First-principles data

Calculations on the gas-phase dissociation AsH2(OiPr)⁻ → AsH2 + OiPr⁻ with ωB97M-V//ωB97X-D3(BJ) (remark: not checked against measurements; the ion is at best metastable) yield a dissociation energy at 0 K of 0.77 eV.
With ωB97M-V//ωB97X-D3(BJ), we obtain for the fragmentation of gas-phase SiCl2(NH2)2⁺ to NH2⁺ and neutral SiCl2(NH2) (remark: not checked against measurements) a dissociation energy at 0 K of 6.47 eV.
With ωB97M-V//ωB97X-D3(BJ), we obtain for the gas-phase dissociation Y(NH2)⁺ → Y⁺ + NH2 (remark: not checked against measurements; a ground state's spin is unsure; spin-contaminated) a dissociation energy at 0 K of 4.33 eV.
Calculations on the Cl⁻ + CCl2Br dissociation channel of isolated CCl3Br⁻ with ωB97M-V//ωB97X-D3(BJ) (remark: not checked against measurements) yield a dissociation energy at 0 K of 0.75 eV.
With ωB97M-V//ωB97X-D3(BJ), we obtain for the gas-phase dissociation C3H8⁺ → iPr⁺ + H (parent molecule: propane) (remark: not checked against measurements) a dissociation energy at 0 K of 0.69 eV.
Calculations on the dissociation of Hf(O)H⁻ into HfO⁻ and H in the gas phase with ωB97M-V//ωB97X-D3(BJ) (remark: not checked against measurements) yield a dissociation energy at 0 K of 3.13 eV.
Calculations on the gas-phase dissociation GaH2Me⁺ → GaHMe⁺ + H with ωB97M-V//ωB97X-D3(BJ) (remark: not checked against measurements) yield a dissociation energy at 0 K of 0.48 eV.
With ωB97M-V//ωB97X-D3(BJ), we obtain for the gas-phase dissociation GaMe2(NEt2)⁺ → GaMe2⁺ + NEt2 (remark: not checked against measurements) a dissociation energy at 0 K of 1.98 eV.
Calculations on the gas-phase dissociation Ni(CO)3(NMe3)⁺ → Ni(CO)3⁺ + NMe3 with ωB97M-V//ωB97X-D3(BJ) (remark: not checked against measurements; far from the other functionals; the double hybrid and the other functionals disagree) yield a dissociation energy at 0 K of 1.70 eV.
With ωB97M-V//ωB97X-D3(BJ), we obtain for cleavage of free InF(NH2)2⁺ into InF(NH2) and NH2 with the charge remaining on InF(NH2) (remark: not checked against measurements) a dissociation energy at 0 K of 1.68 eV.
With ωB97M-V//ωB97X-D3(BJ), we obtain for Cl loss from WFCl⁺ to give WF⁺ in the gas phase (remark: not checked against measurements) a dissociation energy at 0 K of 4.55 eV.
Calculations on the gas-phase dissociation HfCp2Br2⁺ → HfCp2Br + Br⁺ with ωB97M-V//ωB97X-D3(BJ) (remark: not checked against measurements) yield a dissociation energy at 0 K of 7.22 eV.
With ωB97M-V//ωB97X-D3(BJ), we obtain for the dissociation of gaseous AsH(OH)⁻ into AsH and OH⁻ (remark: not checked against measurements) a dissociation energy at 0 K of 2.50 eV.
Calculations on cleavage of free PtO(OH)2⁺ into PtO(OH) and OH with the charge remaining on PtO(OH) with ωB97M-V//ωB97X-D3(BJ) (remark: not checked against measurements; unsure, as CCSD(T) disagrees) yield a dissociation energy at 0 K of 2.68 eV.
With ωB97M-V//ωB97X-D3(BJ), we obtain for the F⁻ + SiFI dissociation channel of isolated SiF2I⁻ (remark: not checked against measurements) a dissociation energy at 0 K of 4.18 eV.
With ωB97M-V//ωB97X-D3(BJ), we obtain for the gas-phase dissociation Zr(MeCp)2⁻ → Zr(MeCp) + MeCp⁻ (remark: not checked against measurements; a ground state's spin is unsure) a dissociation energy at 0 K of 3.53 eV.